r2SCAN on r2SCAN+rVV10 geometries run on 0.25 ML O(hcp)/Ru(0001)-(2×2), reacted MeSO3H (split into CH3O3S (on Ru) and H (on O)), coverage 0.99 per nm² (remark: other products may be lower) finished: Φ (with adsorbate) = 3.98 eV